Calculated properties

| formula | space group | system | method | remark | result |
|---|---|---|---|---|---|
| SiC | P63mc | interstitial O at the C core of the Frank partial of vacancy type, 4H polytype, Burgers vector 1/4[0001], line along ⟨11-20⟩, fault plane (0001), lowest core structure found, one defect per 12.3 Å of line | r²SCAN | this method missed its lab check in Si; the clean core has a lower form, which was corrected for | defect–dislocation binding energy at EF = EV + 0.57 eV, positive for attraction 5.37 eV; defect–dislocation binding energy at EF = EV + 1.74 eV, positive for attraction 4.27 eV |
| Si | Fd3̄m | interstitial Ga at the Lomer edge dislocation, Burgers vector 1/2⟨110⟩, line along ⟨110⟩, glide plane (001), core structure: 5/7 ring, one defect per 15.4 Å of line | HSE06 on r2SCAN geometries | the same calculation in r2SCAN missed its lab check; the crystal between the cell's cores is strongly sheared | defect–dislocation binding energy at EF = EV + 0.23 eV, positive for attraction 1.49 eV; defect–dislocation binding energy at EF = EV + 0.93 eV, positive for attraction 1.93 eV |
| AsGa | F4̄3m | Sn on Ga's site at the perfect screw dislocation, Burgers vector 1/2⟨110⟩, line along ⟨110⟩, core structure: glide set, reconstructed with a double period, one defect per 16.0 Å of line | HSE06 on r2SCAN geometries | the same calculation in r2SCAN missed its lab check in Si | binding energy to the dislocation in charge state +1 (positive = attractive) 0.48 eV |